First-principles data

interstitial C near the interface of SiO2 on 4H-SiC(11-20), 0.9 Å into the amorphous SiO2 from interface 1, bonded to 1 C + 2 Si at charge +2, bonded to 1 C + 2 Si at charge -2 by r2SCAN (remark: one site in one model; shallow levels aren't counted; includes a wider rearrangement of the stack; the defect moves or rebonds away from this site) -> stable charge with the Fermi level at the VBM of 4H-SiC 1 e, stable charge with the Fermi level at the CBM of 4H-SiC -2 e
near-interface V_O at the 4H-SiC(0001)/Al2O3 interface, 1.8 Å into the amorphous Al2O3 from interface 2, the C face, (000-1), of 4H-SiC against Al2O3, at a site bonded to 3 Al by TASK (remark: one site in one model; shallow levels aren't counted; includes a wider rearrangement of the stack; a lower structure may be missing) -> stable charge with the Fermi level at the VBM of 4H-SiC 2 e, stable charge with the Fermi level at the CBM of 4H-SiC -2 e